* monoclinic Rb2InNpCl6 in P21/c: r2SCAN+U V_zz(Rb) -1.96 ×10²¹ V/m², EFG asymmetry parameter η at the Rb site 0.81, magnitude of e²qQ/h at the Rb site 6.31 MHz, highest-frequency Rb NQR line 3.48 MHz, V_zz(In) -1.23 ×10²¹ V/m², EFG asymmetry parameter η at the In site 0.46
* monoclinic VCo2Ni8 in C2/m: r2SCAN ρλ along the worst axis 18.5 ×10⁻¹⁶ Ω m², spin polarization of the current 18 %
* monoclinic Mg7Al3 in C2/m: r2SCAN CIELAB lightness L* 94, CIELAB a* 0.00, colour coordinate b* -1, C* value in CIELAB color space 1
* MgRu2Sb2 in I4/mmm, 121Sb Mössbauer spectrum: r2SCAN δ(Sb) relative to InSb 1.46 mm/s, Mössbauer quadrupole coupling of antimony -3.76 mm/s, V_zz(Sb) 8.58 ×10²¹ V/m², EFG asymmetry parameter η at the Sb site 0.00